F on the Se site (F_Se) in ordered ZnTe0.5Se0.5 in P3m1, no. 156 (in the growth that favours it most) was studied in r2SCAN+rVV10 with HSE06 band edges, where its E_form (EF at midgap) equals 1.41 eV.
Within r2SCAN with HSE06 band edges, N on O's site in PbSb2O6-type CaSb2O6 in P-31m (in the growth that favours it most) (remark: further charges may be stable) is found to have an E_form (EF at midgap) of 3.52 eV.
Within r2SCAN with HSE06 band edges, a vacancy on the O sublattice (V_O) in Cu2O4Sr in I41/a, no. 88 (in equilibrium with the phases into which the crystal would decompose) (remark: further charges may be stable) is found to have an E_form (EF at midgap) of 0.48 eV.
A vacancy on the Pd sublattice (V_Pd) in AlHf2Pd2Sb in I-42d, no. 122 (in the growth that favours it most) was studied in r2SCAN with HSE06 band edges, where its E_form (EF at midgap) equals 1.96 eV.
A vacancy on the Ba sublattice (V_Ba) in Ba3P3Sn in P21/c, no. 14 (site 4e at 0.23 0.57 0.2, in the growth that favours it most) was studied in r2SCAN+rVV10 with HSE06 band edges (remark: further charges may be stable), where its E_form (EF at midgap) equals 0.78 eV.
Within r2SCAN with HSE06 band edges, N on the O site (N_O) in CdK2O2 in Pbcn, no. 60 (in the growth that favours it most) is found to have an E_form (EF at midgap) of 2.97 eV.
Within r2SCAN with HSE06 band edges, an In-on-Hg antisite defect (In_Hg) in CuHg2InS4 in Pmn21, no. 31 (in the growth that favours it most) is found to have an E_form (EF at midgap) of -0.24 eV.
Within r2SCAN with HSE06 band edges, Sr vacancy in Sr2ZnMoO6 in I4/m (in the growth that favours it most) (remark: further charges may be stable) is found to have an E_form (EF at midgap) of 2.68 eV.
N on the O site (N_O) in Ag6O20Te4W3 in C2/c, no. 15 (site 8f at 0.23 0.41 0.45, in equilibrium with the phases into which the crystal would decompose) was studied in r2SCAN with HSE06 band edges, where its E_form (EF at midgap) equals 3.48 eV.
A vacancy on the Cu sublattice (V_Cu) in chalcopyrite CuInTe2 (in the growth that favours it most) was studied in r2SCAN+rVV10 with HSE06 band edges, where its E_form (EF at midgap) equals -0.12 eV.
Within r2SCAN with HSE06 band edges, Mg on the Al site (Mg_Al) in Al2InP3 in Cc, no. 9 (site 4a at 0.0 0.25 0.5, in the growth that favours it most) is found to have an E_form (EF at midgap) of 0.56 eV.
A vacancy on the Dy sublattice (V_Dy) in Bi2DyIO4 in P4/mmm, no. 123 (in the growth that favours it most) was studied in r2SCAN with HSE06 band edges, where its E_form (EF at midgap) equals 4.12 eV.
Within r2SCAN+rVV10 with HSE06 band edges, Li on Mg's site in MgHg3Se4 in P-43m (in the growth that favours it most) (remark: further charges may be stable) is found to have an E_form (EF at midgap) of 0.44 eV.
Within r2SCAN with HSE06 band edges, Ti on the Ta site (Ti_Ta) in B-O5Ta2 in C2/c, no. 15 (in the growth that favours it most) is found to have an E_form (EF at midgap) of 0.57 eV.
Within r2SCAN with HSE06 band edges, Tb on the Hg site (Tb_Hg) in Cd2HgO3 in R-3m, no. 166 (in equilibrium with the phases into which the crystal would decompose) (remark: further charges may be stable) is found to have an E_form (EF at midgap) of 3.64 eV.
N on O's site in BiScO4 in Cmmm (site 4j at 0 0.2 0.5, in equilibrium with the phases into which the crystal would decompose) was studied in r2SCAN with HSE06 band edges, where its E_form (EF at midgap) equals 5.76 eV.
Within r2SCAN with HSE06 band edges, a Sr-on-Ba antisite defect (Sr_Ba) in Ba2O6SeSr in Fm-3m, no. 225 (in the growth that favours it most) (remark: further charges may be stable) is found to have an E_form (EF at midgap) of 0.36 eV.
Al on the Zn site (Al_Zn) in O4SnZn2 in P4122, no. 91 (site 4a at 0 0.22 0, in the growth that favours it most) was studied in r2SCAN with HSE06 band edges, where its E_form (EF at midgap) equals -1.07 eV.
Cl on the O site (Cl_O) in CaTi2O4-type Al2MgO4 (site 4c at 0 0.45 0.25, in the growth that favours it most) was studied in r2SCAN with HSE06 band edges (remark: further charges may be stable), where its E_form (EF at midgap) equals 2.69 eV.
A Cd-on-Zn antisite defect (Cd_Zn) in ordered Cd0.5Zn0.5S in Pna21, no. 33 (in the growth that favours it most) was studied in r2SCAN with HSE06 band edges, where its E_form (EF at midgap) equals 0.13 eV.
As on the Sb site (As_Sb) in orthorhombic Sb2Se3 in Pnma, no. 62 (site 4c at 0.36 0.25 0.96, in the growth that favours it most) was studied in r2SCAN+rVV10 with HSE06 band edges, where its E_form (EF at midgap) equals 0.09 eV.
Within r2SCAN with HSE06 band edges, a Mg self-interstitial (Mg_i) in MgO6Ta2 in Pbcn, no. 60 (in the growth that favours it most) (remark: further charges may be stable) is found to have an E_form (EF at midgap) of -0.84 eV.
Within r2SCAN with HSE06 band edges, a Ca self-interstitial (Ca_i) in CaCuSb in P63/mmc, no. 194 (in the growth that favours it most) is found to have an E_form (EF at midgap) of 4.40 eV.
Within r2SCAN with HSE06 band edges, a vacancy on the As sublattice (V_As) in tetragonal As2O5 (site 4a at 0.1 0.1 0, in equilibrium with the phases into which the crystal would decompose) is found to have an E_form (EF at midgap) of 8.33 eV.
K on the Ba site (K_Ba) in 6H-Ba4O9Ta2 in P63/m, no. 176 (site 4f at 1/3 2/3 0.13, in the growth that favours it most) was studied in r2SCAN with HSE06 band edges (remark: further charges may be stable), where its E_form (EF at midgap) equals -0.45 eV.
Sb on Ge's site in GeSb2Te4 in R3m (in the growth that favours it most) was studied in r2SCAN+rVV10 with HSE06 band edges (remark: further charges may be stable), where its E_form (EF at midgap) equals 0.24 eV.
A H interstitial (H_i) in SeTe2 in P63mc, no. 186 (in the growth that favours it most) was studied in r2SCAN+rVV10 with HSE06 band edges (remark: further charges may be stable), where its E_form (EF at midgap) equals 1.05 eV.
Te on Sb's site in Ca5Ga2Sb6 in Pbam (site 4h at 0.16 0.09 0.5, in the growth that favours it most) was studied in r2SCAN+rVV10 with HSE06 band edges, where its E_form (EF at midgap) equals 0.81 eV.
Within r2SCAN with HSE06 band edges, interstitial Au in MgO in Fm-3m (in the growth that favours it most) (remark: further charges may be stable) is found to have an E_form (EF at midgap) of 10.67 eV.
S on the P site (S_P) in AgP15 in P-1, no. 2 (site 2i at 0.37 0.55 0.63, in the growth that favours it most) was studied in r2SCAN+rVV10 with HSE06 band edges (remark: further charges may be stable), where its E_form (EF at midgap) equals 0.34 eV.
Within r2SCAN with HSE06 band edges, F on O's site in xenotime YPO4 in I41/amd (in the growth that favours it most) is found to have an E_form (EF at midgap) of 1.44 eV.
A vacancy on the Ca sublattice (V_Ca) in Ca2O4Sn in Pbam, no. 55 (in the growth that favours it most) was studied in r2SCAN with HSE06 band edges (remark: further charges may be stable), where its E_form (EF at midgap) equals 2.25 eV.